DFT results

Formula  Symmetry  Method  Electronic density of states near the Fermi level (within about 0.4 eV) [states/eV per atom]
Ag4InSr2Zn3  P-4m2  r2SCAN+SOC  0.449